Calculated properties

Crystal, System, Functional, Remark, Energy change on reactive adsorption of the gas-phase molecule (negative if exothermic) [eV]
F2 adsorbed on α-cristobalite SiO2(101) with 4.9 Si-CH3 per nm², "coverage 0.61 per nm², reacted: split into CH3F (with CH3 from the surface, unbound) and F (on Si), 1 F-F bond opened", rev-vdW-DF2//r2SCAN+rVV10, not checked against measurements; other products may be lower, -6.13
"COS on OH/H-terminated Si(100)-(2×1), one of each per dimer, with the OH groups all on one side of the dimer row", "coverage 0.85 per nm², reacted: its O on 1 Si, its C on 1 Si, inserted into a surface bond, and in the surface 1 Si-Si bond opened", RPBE-D3//r2SCAN+rVV10, not checked against measurements; other products may be lower, -0.21